DFT results

Sn3C (space group R-3m) | BEEF-vdW | density of states within about 0.2 eV of the Fermi level 0.374 states/eV per atom
ordered Ti$_{0.75}$Zr$_{0.25}$C (space group P$\bar{6}$m2), lattice parameters set to Hf$_3$ZrC$_4$ values | rVV10 | density of states within about 0.2 eV of the Fermi level 0.237 states/eV per atom
beta-Sn (space group I4$_1$/amd), +1.6% biaxial strain parallel to (100), zero out-of-plane strain | DFT-r2SCAN | density of states within about 0.2 eV of the Fermi level 0.461 states/eV per atom | mean Fermi velocity 12.82 10⁵ m/s | energy relative to the unstrained cell 5.130 meV/atom | mean in-plane stress, positive in tension 1.820 GPa
CaHfNi$_2$ (space group P4/mmm) | r2SCAN+rVV10 | density of states within about 0.2 eV of the Fermi level 0.607 states/eV per atom | mean Fermi velocity 4.399 10⁵ m/s
V4C3 (space group R-3m) | DFT-PBEsol | density of states within about 0.2 eV of the Fermi level 0.460 states/eV per atom | energy relative to the Cmmm structure 8.88 meV/atom
CuPtAl$_2$ (space group Cmmm), lattice parameters set to IrPtAl$_2$ values | HSEsol | density of states within about 0.2 eV of the Fermi level 0.224 states/eV per atom | mean Fermi velocity 9.621 10⁵ m/s
ZrCu2Zn (space group Fm-3m) | r2SCAN+SOC | density of states within about 0.2 eV of the Fermi level 0.324 states/eV per atom | mean Fermi velocity 5.879 10⁵ m/s
SrAu$_2$P (space group I$\bar{4}$m2) | r2SCAN+rVV10 | density of states within about 0.2 eV of the Fermi level 0.461 states/eV per atom | mean Fermi velocity 4.151 10⁵ m/s
Cu$_2$AuZn$_3$ (space group P4/mmm), lattice parameters set to Pt$_2$AuZn$_3$ values | optB88-vdW | density of states within about 0.2 eV of the Fermi level 0.264 states/eV per atom
InCu$_2$Sn$_4$ (space group R$\bar{3}$m) | DFT-PBEsol | density of states within about 0.2 eV of the Fermi level 0.383 states/eV per atom
CaIrGe$_3$ (space group I4mm) | rev-vdW-DF2 | density of states within about 0.2 eV of the Fermi level 0.340 states/eV per atom
V$_3$Fe (space group Pm$\bar{3}$n), -2.25% biaxial strain parallel to (001) | DFT-r2SCAN | density of states within about 0.2 eV of the Fermi level 0.752 states/eV per atom | energy relative to the unstrained cell 19.92 meV/atom | mean in-plane stress, positive in tension -12.02 GPa
NbAu$_2$ (space group P6/mmm), at 8 GPa | DFT (LDA) | density of states within about 0.2 eV of the Fermi level 0.294 states/eV per atom | mean Fermi velocity 6.525 10⁵ m/s
L21 MnCo$_2$Al | HISS | density of states within about 0.2 eV of the Fermi level 0.232 states/eV per atom | spin polarisation near the Fermi level 1.42 % | largest spin moment on one atom 4.163 μB
TaPd$_5$ (space group Cmmm), +2.4% biaxial strain parallel to (010), zero out-of-plane strain | HSE12s+SOC | density of states within about 0.2 eV of the Fermi level 0.378 states/eV per atom | energy relative to the unstrained cell 21.43 meV/atom | mean in-plane stress, positive in tension 8.819 GPa
Zr$_2$Co$_2$Ag (space group Immm) | optB88-vdW+SOC | density of states within about 0.2 eV of the Fermi level 0.864 states/eV per atom | largest spin moment on one atom 0.378 μB | largest orbital moment on one atom, in size 0.032 μB
ZrCuAg (space group I4mm) | DFT-HSE06 | density of states within about 0.2 eV of the Fermi level 0.272 states/eV per atom | mean Fermi velocity 3.027 10⁵ m/s
Ta$_2$Ti$_3$C$_2$N$_3$ (space group P3m1), lattice parameters set to Ta$_2$Mo$_3$C$_2$N$_3$ values | DFT-HSE06 | density of states within about 0.2 eV of the Fermi level 0.322 states/eV per atom | spin polarisation near the Fermi level 49.25 % | largest spin moment on one atom 0.612 μB
MgScInAl (space group Pmmm) | HSE12s | density of states within about 0.2 eV of the Fermi level 0.262 states/eV per atom | mean Fermi velocity 8.612 10⁵ m/s | shear modulus (Hill average) 54.11 GPa | Young's modulus (Hill average) 128.6 GPa | Poisson's ratio (Hill average) 0.189 | longitudinal speed of sound in a polycrystal 5.718 km/s
Zr$_2$TiRh$_3$ (space group P4/mmm) | SCAN+rVV10 | density of states within about 0.2 eV of the Fermi level 0.910 states/eV per atom
MgZr$_3$Ir$_2$NiAl$_2$ (space group Amm2) | AM05 | density of states within about 0.2 eV of the Fermi level 0.624 states/eV per atom
A15 Nb$_3$Ir, +1% biaxial strain parallel to (001), zero out-of-plane strain | DFT-r2SCAN | density of states within about 0.2 eV of the Fermi level 0.558 states/eV per atom | energy relative to the unstrained cell 5.986 meV/atom | mean in-plane stress, positive in tension 5.477 GPa
Ta$_2$AuMg (space group P4/mmm), lattice parameters set to Ta$_2$AuAl values | HSEsol | density of states within about 0.2 eV of the Fermi level 0.448 states/eV per atom | mean Fermi velocity 6.688 10⁵ m/s
Ti2NbV2Fe (space group C2/m) | optB86b-vdW (remark: doubtful: the average over energy may be far from the value at the Fermi level itself, and can even change the other way) | density of states within about 0.2 eV of the Fermi level 0.884 states/eV per atom
Ge$_2$Sn$_4$SiC (space group Amm2), +0.8% [100] uniaxial strain | DFT-HSE06 | density of states within about 0.2 eV of the Fermi level 0.105 states/eV per atom | energy relative to the unstrained cell 0.387 meV/atom | uniaxial stress, positive in tension 0.585 GPa
W2V2CN3 (space group Pm), on the lattice of Nb2V2CN3 | DFT-r2SCAN | density of states within about 0.2 eV of the Fermi level 0.449 states/eV per atom
TaTi$_3$CN$_3$ (space group P$\bar{6}$m2) | DFT (LDA) (remark: doubtful) | density of states within about 0.2 eV of the Fermi level 0.477 states/eV per atom
Fe$_3$PbSb$_2$ (space group P$\bar{6}$m2) | DFT-HSE06 | density of states within about 0.2 eV of the Fermi level 0.389 states/eV per atom | spin polarisation near the Fermi level -15.54 % | largest spin moment on one atom 3.223 μB
Y$_2$ZnIn (space group Amm2) | DFT-r2SCAN | density of states within about 0.2 eV of the Fermi level 0.863 states/eV per atom | mean Fermi velocity 3.153 10⁵ m/s | Drude plasma energy (mean over directions) 3.289 eV | resistivity times mean free path, ρλ (mean over directions) 19.28 10⁻¹⁶ Ω m²
WPt3Cu2 (space group P4/mmm) | rVV10 | density of states within about 0.2 eV of the Fermi level 0.615 states/eV per atom
ScZr$_3$ (space group Pmm2) | rMS-RPBEl (remark: doubtful: the average over energy may be far from the value at the Fermi level itself, and can even change the other way) | density of states within about 0.2 eV of the Fermi level 0.899 states/eV per atom | mean Fermi velocity 2.537 10⁵ m/s
B19 VPt, uniaxially strained by +4.5% along [001], zero transverse strain | rVV10 | density of states within about 0.2 eV of the Fermi level 1.165 states/eV per atom | mean Fermi velocity 2.831 10⁵ m/s | energy relative to the unstrained cell 29.58 meV/atom | uniaxial stress, positive in tension 14.12 GPa